Computed values

r²SCAN+rVV10 gives InGa6P5As2 (space group R3m) (-2.25% uniaxial strain along [11-20]) a theoretical energy band gap of 0.72 eV.

WC predicts that Ta5Ru3 (space group Cmmm) has a density of states N(E) averaged over approximately EF ± 0.2 eV of 0.658 states/eV per atom.

MACE-MPA-0 (machine-learned potential) gives Ba2Zn4Bi3P (space group C222) (remark: doubtful: it relaxed to a cell whose proportions differ from the given one's by over 8%) a vt (polycrystal) of 1.214 km/s and a Debye temperature derived from elastic moduli of 136.5 K.

PBEsol+SOC predicts that Fe2Al3 (space group P-3m1) has a net spin moment of 0.00 μB/atom.